Computed values

1. Al2Ga2Sb3Bi (space group Pmm2): PBEsol formation energy from the elements -0.06 eV per atom
2. MgCd4HgSe6 (space group Cm): PBEsol V/N 28.0 Å³ per atom
3. Mg2AsCl (space group R-3m): HSE06@PBE calculated bandgap energy 1.37 eV
4. O3-NaCoO2 (space group R-3m): r2SCAN+rVV10 V/N 9.2 Å³ per atom
5. NbS2Br2 (space group P-1), 2D sheet, 1 monolayer: SevenNet-l3i5+D3(BJ) (machine-learned potential) cleavage energy 0.28 J/m^2
6. (11-20)-oriented ordered Zr0.5Ti0.5N surface (space group P-6m2), 4.6 Å thin film: LDA work function φ 3.65 eV
7. HfTa2C3 (space group P-3m1), V_Ta^{0} (site 1 of 3), 48-site supercell: PBEsol density of states within about 0.4 eV of the Fermi energy 0.277 states/eV per atom
8. MnS (space group R-3m), C_i^{0}, 28-site supercell: PBE (remark: doubtful) largest atomic spin magnetic moment 4.126 μB
9. MoSeTe (space group P-3m1), 2D sheet, 1 monolayer: rev-vdW-DF2 mean nearest-neighbour (NN) spacing 2.610 Å, geometric thickness (center to center of the outermost atoms) 3.495 Å, lattice parameter a 3.421 Å
10. ordered Cd0.75Zn0.25Te (space group Amm2): PBEsol V/N 32.6 Å³ per atom
11. AuCuSn2 (space group Imm2): PBEsol V/N 20.4 Å³ per atom
12. SnGe2SeTe2 (space group Cm), (010) surface, 6.3 Å film: PBE mean nearest-neighbour (NN) spacing 2.668 Å, slab thickness between the outermost nuclei 4.357 Å, shortest interatomic distance 2.558 Å